Calculated properties

r²SCAN with HSE06's shift gives amorphous Sb14Sn10Te76 (remark: a learned potential made the glass) an index of refraction at 1550 nm of 5.004. r²SCAN with HSE06's shift predicts that amorphous germanium-tellurium-selenium (33 at.% Ge, 10 at.% Te and 57 at.% Se) (remark: a learned potential made the glass) has an index of refraction at 1550 nm of 2.684. r²SCAN with HSE06's shift predicts that amorphous germanium-selenium-sulfur (33 at.% Ge, 20 at.% Se and 47 at.% S) (remark: a learned potential made the glass) has an index of refraction at 1550 nm of 2.133. r²SCAN with HSE06's shift gives amorphous germanium-antimony-tellurium (34 at.% Ge, 30 at.% Sb and 36 at.% Te) (remark: a learned potential made the glass) an index of refraction at 1550 nm of 5.262. r²SCAN with HSE06's shift gives amorphous arsenic-antimony-tellurium (19 at.% As, 33 at.% Sb and 48 at.% Te) (remark: a learned potential made the glass) an index of refraction at 1550 nm of 5.040. r²SCAN with HSE06's shift gives amorphous Sb23Te66Se11 (remark: a learned potential made the glass) an index of refraction at 1550 nm of 5.016. r²SCAN with HSE06's shift gives amorphous Si46Se54 (remark: a learned potential made the glass) an index of refraction at 1550 nm of 2.411. r²SCAN with HSE06's shift predicts that amorphous silicon-arsenic-tellurium (25 at.% Si, 32 at.% As and 43 at.% Te) (remark: a learned potential made the glass) has an index of refraction at 1550 nm of 3.528. r²SCAN with HSE06's shift predicts that amorphous arsenic-tellurium-selenium (23 at.% As, 11 at.% Te and 66 at.% Se) (remark: a learned potential made the glass) has an index of refraction at 1550 nm of 2.944. r²SCAN with HSE06's shift predicts that amorphous gallium-indium-selenium (13 at.% Ga, 8 at.% In and 79 at.% Se) (remark: a learned potential made the glass) has an index of refraction at 1550 nm of 2.793. r²SCAN with HSE06's shift predicts that amorphous germanium-antimony-selenium (35 at.% Ge, 8 at.% Sb and 57 at.% Se) (remark: a learned potential made the glass) has an index of refraction at 1550 nm of 3.027. r²SCAN with HSE06's shift gives amorphous arsenic-tellurium-selenium (18 at.% As, 55 at.% Te and 27 at.% Se) (remark: a learned potential made the glass) an index of refraction at 1550 nm of 4.225. r²SCAN with HSE06's shift gives amorphous gallium-germanium-arsenic-selenium (29 at.% Ga, 11 at.% Ge, 21 at.% As and 39 at.% Se) (remark: a learned potential made the glass) an index of refraction at 1550 nm of 3.016. r²SCAN with HSE06's shift predicts that amorphous arsenic-tellurium-sulfur (39 at.% As, 34 at.% Te and 27 at.% S) (remark: a learned potential made the glass) has an index of refraction at 1550 nm of 3.569. r²SCAN with HSE06's shift predicts that amorphous arsenic-selenium-sulfur (7 at.% As, 73 at.% Se and 20 at.% S) (remark: a learned potential made the glass) has an index of refraction at 1550 nm of 2.529. r²SCAN with HSE06's shift predicts that amorphous germanium-tellurium-selenium (36 at.% Ge, 28 at.% Te and 36 at.% Se) (remark: a learned potential made the glass) has an index of refraction at 1550 nm of 3.268. r²SCAN with HSE06's shift predicts that amorphous germanium-antimony-selenium (11 at.% Ge, 34 at.% Sb and 55 at.% Se) (remark: a learned potential made the glass) has an index of refraction at 1550 nm of 3.300. r²SCAN with HSE06's shift predicts that amorphous Ge11Si5Te68Se16 (remark: a learned potential made the glass) has an index of refraction at 1550 nm of 4.062. r²SCAN with HSE06's shift gives amorphous silicon-arsenic-selenium (32 at.% Si, 24 at.% As and 44 at.% Se) (remark: a learned potential made the glass) an index of refraction at 1550 nm of 2.487. r²SCAN with HSE06's shift gives amorphous germanium-tellurium-selenium-sulfur (48 at.% Ge, 21 at.% Te, 23 at.% Se and 8 at.% S) (remark: a learned potential made the glass) an index of refraction at 1550 nm of 3.855. r²SCAN with HSE06's shift gives amorphous germanium-tellurium-selenium (37 at.% Ge, 34 at.% Te and 29 at.% Se) (remark: a learned potential made the glass) an index of refraction at 1550 nm of 3.496. r²SCAN with HSE06's shift predicts that amorphous antimony-tellurium-selenium (40 at.% Sb, 23 at.% Te and 37 at.% Se) (remark: a learned potential made the glass) has an index of refraction at 1550 nm of 3.852. r²SCAN with HSE06's shift gives amorphous arsenic-tellurium-selenium (13 at.% As, 15 at.% Te and 72 at.% Se) (remark: a learned potential made the glass) an index of refraction at 1550 nm of 3.138. r²SCAN with HSE06's shift predicts that amorphous germanium-antimony-tellurium-selenium (29 at.% Ge, 17 at.% Sb, 24 at.% Te and 30 at.% Se) (remark: a learned potential made the glass) has an index of refraction at 1550 nm of 4.149.